With r²SCAN, we obtain for BiNbO4 [Cmc21] (+2% uniaxial strain along [010]) a calculated energy band gap of 2.70 eV. As measured, unstrained BiNbO4 (phase not stated) has a band gap of 3.5 eV. With r²SCAN, we obtain for CsCl-type SrSe a calculated energy band gap of 1.85 eV. As measured, SrSe (phase not stated) has a band gap of 3.81 eV (2 K, indirect, X-Γ). Calculations on Bi1 Ge1 Na1 Te3 [P3m1] (under uniaxial strain of +2% in the [0001] direction, other dimensions fixed) with HSE yield a calculated energy band gap of 1.42 eV. Calculations on LiBa4TaNb2O12 [I4/mmm] with vdW-DF-C09 yield a calculated energy band gap of 2.55 eV. Calculations on ordered HgSe0.5Te0.5 [P3m1] with MGGAC yield a calculated energy band gap of 0.00 eV. Calculations on Cs1 Na2 O1 Se3 Ta1 [Cm] with RS-DDH yield a calculated energy band gap of 4.20 eV. With GGA-PBEsol, we obtain for Ge1 Li1 Pd1 Sc1 [P-43m] ((111) biaxial strain, ε∥ = -1.5%, ε⊥ = 0) a calculated energy band gap of 0.00 eV. With GGA-PBEsol, we obtain for As3 Li1 O8 [C2/m] ((001) plane strained biaxially by +1.5%) a calculated energy band gap of 1.29 eV. Calculations on Bi1 O3 Sc1 [Pm-3m] with r²SCAN yield a calculated energy band gap of 1.15 eV. Calculations on In3Al4P4As3 [R3m] (at 3 GPa) with HSE yield a calculated energy band gap of 1.26 eV. Calculations on C18H24N2O4 [P-1] (2 GPa) with r2SCAN0 yield a calculated energy band gap of 2.38 eV. With HSE06+D3, we obtain for C6H3F3 [C2/c] a calculated energy band gap of 5.69 eV. With HSE12s+SOC, we obtain for Nb1 S1 Se2 Sn2 Te3 [Cm] a calculated energy band gap of 0.00 eV. Calculations on C8H6N2O2S4 [P-1] (6 GPa) with HSEsol yield a calculated energy band gap of 1.24 eV. Calculations on CoRh3As4S4 [R3] with LC-ωPBE yield a calculated energy band gap of 6.24 eV. With HSEsol, we obtain for Co1 Fe6 [R-3m] a calculated energy band gap of 0.00 eV. With HSEsol, we obtain for Ge1 Mn4 Si3 Sr2 [Amm2] a calculated energy band gap of 0.00 eV. Calculations on Au1 S1 Sc2 [Cmcm] (keeping the Sc2CuS lattice) with r²SCAN yield a calculated energy band gap of 0.00 eV. Calculations on CH7N3O3 [P21/c] with HSE06+D3 yield a calculated energy band gap of 5.46 eV. Calculations on In2 Mg5 Pd1 [I4/mmm] with SCAN yield a calculated energy band gap of 0.00 eV. With HSE, we obtain for Ba1 O6 Te1 W1 [P3] a calculated energy band gap of 4.38 eV. Calculations on V3Se4Te2 [P3m1] (no spin) with rev-vdW-DF2 yield a calculated energy band gap of 0.00 eV. With HSE03, we obtain for Pb3SnS4 [C2/c] (-0.5% uniaxial strain along [001]) a calculated energy band gap of 0.34 eV. With HSE, we obtain for Fe1 O6 Pb2 Zn1 [R3] (-1.5% uniaxial strain parallel to [0001]) a calculated energy band gap of 0.00 eV.